Simulation summary

monoclinic HfO2, S–Sr defect pair (S_O–Sr_Hf), charge -1, spin 1/2, on the O site with 3 Hf at a mean 2.08 Å, about C1 symmetry, nucleus: Sr with 6 O at 2.27 to 2.47 Å and 1 S at 2.92 Å, part of the defect, 2.92 Å from the atom with the most spin | DD-PBE0 on HSE06 geometries (remark: this charge is never the stable one; the isotropic part lacks core polarization) | isotropic ⁸⁷Sr hyperfine coupling constant: -4.92 MHz | axial hyperfine constant b(⁸⁷Sr) (with A∥ = a + 2b): -2.17 MHz